gas-phase protolysis Ru(EtCp)(dmpd) + CH3OH → Ru(CH3O)(dmpd) + EtCpH, EtCpH: 1-ethylcyclopentadiene, dmpd: 2,4-dimethylpentadienyl; ωB97X-D3(BJ); ΔS‡(298 K, 1 bar) relative to separated reactants on the singlet surface: -167.2 J/(mol K); zero-point energy correction to the activation enthalpy from separated reactants (singlet pathway): -10.6 kJ/mol
gas-phase oxidative addition IrCp(CO) + H2 → IrH2Cp(CO); ωB97X-D3(BJ); ΔS‡(298 K, 1 bar) from separated reactants on the triplet surface: -100.0 J/(mol K); ΔZPE‡ relative to separated reactants (triplet path): 2.1 kJ/mol
formation of WH(NH2)(CO)5 from W(CO)5 and NH3 by gas-phase oxidative addition; ωB97X-D3(BJ); ΔS‡(298 K, 1 bar) relative to separated reactants on the singlet surface: -138.5 J/(mol K); zero-point energy correction to the activation enthalpy from separated reactants (singlet pathway): -7.1 kJ/mol
the gas-phase insertion SiHCl3 + SiCl2 → SiHCl2SiCl3; ωB97X-D3(BJ); ΔS‡(298 K, 1 bar) relative to separated reactants on the singlet surface: -167.8 J/(mol K); zero-point energy correction to the activation enthalpy from separated reactants (singlet pathway): 2.6 kJ/mol
gas-phase reaction MoO2Br2 + Si(OH)2(OSiH3)2 → MoO(OSi(OH)(OSiH3)2)(OH)Br2, second reactant: a molecular model of a geminal silanol; surface modeled: silica; ωB97X-D3(BJ); ΔS‡(298 K, 1 bar) relative to separated reactants on the singlet surface: -220.6 J/(mol K); zero-point energy correction to the activation enthalpy from separated reactants (singlet pathway): -3.9 kJ/mol
gas-phase ligand exchange between Ga(CH3)3 and SiH(CH3)3 to form GaH(CH3)2 and Si(CH3)4; ωB97X-D3(BJ); ΔS‡(298 K, 1 bar) relative to separated reactants on the singlet surface: -189.4 J/(mol K); zero-point energy correction to the activation enthalpy from separated reactants (singlet pathway): 9.9 kJ/mol
bimolecular gas-phase abstraction step CH3 + IrH(CO)4 → CH4 + Ir(CO)4; ωB97X-D3(BJ); ΔS‡ (298 K, 1 bar, doublet path, vs. separated reactants): -121.1 J/(mol K); ZPE contribution to ΔH‡ relative to the separated reactants on the doublet surface: 3.2 kJ/mol
the gas-phase abstraction RhCl(CO)2 + SiH3 → Rh(CO)2 + SiH3Cl; ωB97X-D3(BJ); ΔS‡ (298 K, 1 bar, doublet path, vs. separated reactants): -150.2 J/(mol K); ZPE contribution to ΔH‡ relative to the separated reactants on the doublet surface: 7.5 kJ/mol
gas-phase silylation CoCp2 + SiH4 → Co(SiH3)Cp + CpH; ωB97X-D3(BJ); activation entropy at 298 K and 1 bar (from separated reactants, quartet path): -116.6 J/(mol K); zero-point contribution to the activation enthalpy (from separated reactants, quartet path): 0.9 kJ/mol
gas-phase conversion of WOCl4 to WO(N(CH3)2)Cl3 by SiH3N(CH3)2 with SiH3Cl as the byproduct; ωB97X-D3(BJ); ΔS‡(298 K, 1 bar) relative to separated reactants on the singlet surface: -209.9 J/(mol K); zero-point energy correction to the activation enthalpy from separated reactants (singlet pathway): 10.8 kJ/mol
gas-phase reaction MoO2Br2 + cyclo[OSiH2OSiH2] → MoO2(OSiH2OSiH2Br)Br, second reactant: a molecular model of a siloxane ring of two Si; surface modeled: silica; ωB97X-D3(BJ); ΔS‡(298 K, 1 bar) relative to separated reactants on the singlet surface: -172.0 J/(mol K); zero-point energy correction to the activation enthalpy from separated reactants (singlet pathway): 3.2 kJ/mol
the gas-phase protolysis SiH2Cl2 + (CH3)3CNH2 → SiH2ClNHC(CH3)3 + HCl; ωB97X-D3(BJ); ΔS‡(298 K, 1 bar) relative to separated reactants on the singlet surface: -176.3 J/(mol K); zero-point energy correction to the activation enthalpy from separated reactants (singlet pathway): -4.1 kJ/mol
the gas-phase oxidative addition RhCl(CO) + CH3OH → RhH(CH3O)Cl(CO); ωB97X-D3(BJ); ΔS‡(298 K, 1 bar) from separated reactants on the triplet surface: -132.4 J/(mol K); ΔZPE‡ relative to separated reactants (triplet path): -11.6 kJ/mol
formation of Pt(SiH3)2Cl2(CO) from PtCl2(CO) and Si2H6 by gas-phase oxidative addition; ωB97X-D3(BJ); ΔS‡(298 K, 1 bar) relative to separated reactants on the singlet surface: -170.9 J/(mol K); zero-point energy correction to the activation enthalpy from separated reactants (singlet pathway): 3.9 kJ/mol
gas-phase ligand exchange between TiI4 and SiH(CH3)3 to form TiHI3 and SiI(CH3)3; ωB97X-D3(BJ); ΔS‡(298 K, 1 bar) relative to separated reactants on the singlet surface: -166.6 J/(mol K); zero-point energy correction to the activation enthalpy from separated reactants (singlet pathway): 2.9 kJ/mol
gas-phase reaction between RuOF4 and HCl yielding the addition product Ru(OH)ClF4; ωB97X-D3(BJ) (remark: a structure keeps a stray imaginary mode; spin-contaminated); ΔS‡(298 K, 1 bar) relative to separated reactants on the singlet surface: -134.7 J/(mol K); zero-point energy correction to the activation enthalpy from separated reactants (singlet pathway): -2.2 kJ/mol
reaction AlCl3(g) + SiH2Cl2(g) → Al(SiHCl2)Cl2(g) + HCl(g); ωB97X-D3(BJ); ΔS‡(298 K, 1 bar) relative to separated reactants on the singlet surface: -152.2 J/(mol K); zero-point energy correction to the activation enthalpy from separated reactants (singlet pathway): -6.5 kJ/mol
gas-phase reaction SiCl(CH3)3 + SiH(NH2)3 → SiH(CH3)3 + SiCl(NH2)3, second reactant: a molecular model of a hydride on nitride; surface modeled: silicon nitride; ωB97X-D3(BJ); ΔS‡(298 K, 1 bar) relative to separated reactants on the singlet surface: -177.5 J/(mol K); zero-point energy correction to the activation enthalpy from separated reactants (singlet pathway): 6.1 kJ/mol
gas-phase ligand exchange between SiF4 and Zn(C2H5)2 to form SiF3CH2CH3 and Zn(C2H5)F; ωB97X-D3(BJ); ΔS‡(298 K, 1 bar) relative to separated reactants on the singlet surface: -169.7 J/(mol K); zero-point energy correction to the activation enthalpy from separated reactants (singlet pathway): 3.1 kJ/mol
gas-phase silylation SiH(N(CH3)2)3 + SiH4 → CH3N(CH3)SiH(SiH3)N(CH3)CH3 + HN(CH3)2; ωB97X-D3(BJ); ΔS‡(298 K, 1 bar) relative to separated reactants on the singlet surface: -153.6 J/(mol K); zero-point energy correction to the activation enthalpy from separated reactants (singlet pathway): 13.1 kJ/mol
reaction SiH2I2(g) + SiH4(g) → SiH3SiH2I(g) + HI(g); ωB97X-D3(BJ); ΔS‡(298 K, 1 bar) relative to separated reactants on the singlet surface: -131.7 J/(mol K); zero-point energy correction to the activation enthalpy from separated reactants (singlet pathway): 0.2 kJ/mol
gas-phase ligand exchange between Rh(CH2CHCH2)3 and SiCl4 to form Rh(CH2CHCH2)2Cl and SiCl3CH2CHCH2; ωB97X-D3(BJ); ΔS‡(298 K, 1 bar) relative to separated reactants on the singlet surface: -181.6 J/(mol K); zero-point energy correction to the activation enthalpy from separated reactants (singlet pathway): 2.8 kJ/mol
the gas-phase reaction HCl + cyclo[OSiH2OSiH2OSiH2OSiH2] → HOSiH2OSiH2OSiH2OSiH2Cl, second reactant: a molecular model of a siloxane ring of four Si; surface modeled: silica; ωB97X-D3(BJ); ΔS‡(298 K, 1 bar) relative to separated reactants on the singlet surface: -146.6 J/(mol K); zero-point energy correction to the activation enthalpy from separated reactants (singlet pathway): 8.9 kJ/mol
reaction MoO2Cl2(g) + Si2Cl6(g) → MoO2(SiCl3)Cl(g) + SiCl4(g); ωB97X-D3(BJ); ΔS‡(298 K, 1 bar) relative to separated reactants on the singlet surface: -197.7 J/(mol K); zero-point energy correction to the activation enthalpy from separated reactants (singlet pathway): 2.3 kJ/mol